{"compound": "C on Ga's site with added H near the interface of Al2O3 on cation-terminated In0.5Ga0.5As(001)", "system": "2.9 Å into the In0.5Ga0.5As from interface 1, the upper cation-terminated (001) face of In0.5Ga0.5As against Al2O3", "method": "DFT-r2SCAN", "remark": "one site in one model; the defect moves or rebonds away from this site; not checked against measurements", "dissociation energy for release of a free H atom, defect charge q = +2 in both initial and final states [eV]": 3.47}
{"compound": "amorphous In-Ga-Zn oxide (In:Ga:Zn = 3:1:2)", "system": "O atom (of a hydroxyl; neighbours In at 2.14 Å (which has 6 O), In at 2.31 Å (6 O), In at 2.46 Å (6 O); H at 0.977 Å; 0.98 Å from the defect) at interstitial H (charge +1; as a hydroxyl; nearest metals In at 2.6 Å, In at 2.7 Å, In at 2.8 Å, Ga at 2.8 Å and In at 2.9 Å)", "method": "LAK with a full core hole on r2SCAN geometries", "remark": "such values missed their lab check; a learned potential made the glass", "O K-edge XAS onset shift vs. the same atom in the defect-free structure [eV]": 2.19, "centre-of-gravity shift of the O K-edge absorption spectrum with respect to the same atom in the defect-free cell [eV]": 1.11}
{"compound": "the aqueous cleavage of the Hf-O bond of Hf(OH)F2-OHf(OH)3 (a cluster model of HfO2) by HF with H3O⁺", "system": "3 further explicit waters, etchant at 1 mol/L, its parts already together, a path on which the metal first binds the new group", "method": "PBE0-D3(BJ)/SMD//B3LYP-D4", "remark": "this method missed its lab check; the metal has fewer neighbors than in many solids, so may react far more easily than its film; the metal may hold too few waters; ωB97M-V's barriers on metals are below measured ones; forms with a further bridge, which can be much lower, were left out", "activation free energy at 25 °C (largest rise from the reactants or any earlier minimum) [kJ/mol]": 63.2, "log10 k (Eyring, per bond, k in s⁻¹, 25 °C, 1 M preassociated etchant)": 1.7}
{"compound": "gaseous Ru(CO)3(PMe3)", "system": "name: tricarbonyl(trimethylphosphine)ruthenium", "method": "G0W0@ωB97X-D3(BJ)//ωB97X-D3(BJ)", "remark": "not checked against measurements", "binding energy of the occupied level numbered 19 from the HOMO, degenerate sets counted once [eV]": 33.4, "binding energy of the occupied level numbered 20 from the HOMO, degenerate sets counted once [eV]": 34.2}
{"compound": "TiB2", "space_group": "P6/mmm", "system": "point defect In_B, rich limits set by the pure elements or spontaneous vacancies, ignoring other compounds", "method": "RPBE on r2SCAN geometries", "remark": "not checked against measurements; may not be converged with the cell's size", "dissolution energy of In from bulk In (Ti-rich) [eV]": 7.10, "dissolution energy of In from bulk In (B-rich) [eV]": 8.65}
{"compound": "MgZnO2:Al (Pmc2₁, No. 26) with Al substituting for 3.12% of the Mg (6.6×10²⁰ cm⁻³)", "system": "ordered alloy, periodic array of neutral dopants, at the undoped r2SCAN lattice, no spin-orbit coupling", "method": "TASK on r2SCAN geometries", "remark": "not checked against measurements", "ratio of doped to pristine band group velocity at the Fermi level, with supercell folding corrected for": 1, "retained spectral weight (unfolded band, Fermi surface) [%]": 98, "relative Al weight in the band's Fermi-surface states [%]": 0.6, "site-projected band weight at the Fermi surface (replaced atom, before doping) [%]": 0.3}
{"compound": "gas-phase oxidative addition of CH3CH2I at Rh(hfac)(CO) to form Rh(C2H5)(hfac)I(CO)", "system": "hfac: hexafluoroacetylacetonate", "method": "ωB97X-D3(BJ)", "internuclear distance R(C-I) of the ruptured bond in the reaction product [Å]": 3.39, "Mayer bond order of the broken C-I bond in the product": 0.02, "length of the newly formed Rh–C bond in the product [Å]": 2.04, "Rh-C Mayer BO (bond formed, product)": 1.04, "length of the newly formed Rh–I bond in the product [Å]": 2.56, "Rh-I Mayer BO (bond formed, product)": 1.08}
{"compound": "SiO2 on Si0.5Ge0.5(001) strained to Si", "system": "Si atom (bonded to 1 O at 1.68 Å, 1 Ge at 2.40 Å and 1 Si at 2.41 Å; 1.4 Å from the defect's centre; 0.6 Å into the Si0.5Ge0.5 from the interface) at an O vacancy (charge 0; 0.2 Å into the Si0.5Ge0.5 from the interface) in a stack", "method": "r2SCAN ΔSCF on HSE06 geometries", "remark": "atoms' shifts narrowly missed their lab check; one small model of the interface; the alloy is an ordered stand-in; the frozen core made Si's shifts 12% too large in test molecules", "Si 2p core-level shift relative to the mean binding energy inside defect-free Si0.5Ge0.5 [eV]": 1.35}
{"compound": "uncovered (110) surface of TiO2 with the rutile structure", "system": "ordered monolayer of the phosphonic acid C11H25O3P (R-PO(OH)2 → RPO3H* + H*, R = undecyl, H* on a surface anion), 5.23 molecules per nm², 2 per cell", "method": "rev-vdW-DF2", "remark": "sensitive to the slab's thickness; not every molecule is bonded to the surface; protons moved, so the layer isn't quite the equation's product", "N_gauche in the tails [per cell]": 0, "average number of molecule–surface bonds [per molecule]": 1, "bond length ⟨r(O_mol–Ti_surf)⟩ [Å]": 2.08}
{"compound": "S on Si's site with added H near the interface of SiO2 on Si0.75Ge0.25(001) strained to Si", "system": "3.9 Å into the Si0.75Ge0.25 from interface 1", "method": "DFT-r2SCAN", "remark": "one site in one model; this method missed its lab check", "length of the Si-H bond, charge +1 [Å]": 1.474, "harmonic wavenumber of the Si-H stretching vibration for charge state +1 [1/cm]": 2264, "anharmonic Si-H stretch wavenumber, charge state +1 [1/cm]": 2194, "Si-D stretch frequency in the harmonic approximation, charge state +1 [1/cm]": 1629, "Si-D local vibrational mode (LVM) frequency with anharmonic correction, charge state +1 [1/cm]": 1593}
{"compound": "SiBCN glass (H atomic fraction 8%, model stoichiometry Si28B24N54C8H10)", "system": "reaction Si-C + CH3OH → Si-OCH3 + H-C of one molecule with one Si-C bond, at one 1.9 Å bond picked as typical, with the attacked Si bonded to 3 N and 1 C, and the leaving C to 2 B and 2 Si at angles of 99°, 107° and 119° to the bond", "method": "r2SCAN on r2SCAN+rVV10 geometries", "remark": "not checked against measurements; the glass is a bond-switching model; other bonds change too; this glass's gap and easiest reactions may be those of defects", "E(pre-reaction complex) − E(empty glass) − E(free molecule) [eV]": -0.68}
{"compound": "monoclinic HfO2", "space_group": "P21/c", "system": "Mg on Hf's site next to interstitial Li, charge 0, spin 1/2, about C1 symmetry, nucleus: O with 1 Li at 1.97 Å and 3 Hf at 2.08 to 2.25 Å, 2.63 Å from the atom with the most spin", "method": "r2SCAN on HSE06 geometries", "remark": "this charge is never the stable one; in a test radical the isotropic part was over 25% off the all-electron value", "isotropic part of the ¹⁷O hyperfine tensor [MHz]": -14.4, "¹⁷O anisotropic HFCC A_aniso (A∥ = A_iso + 2A_aniso) [MHz]": -11.2}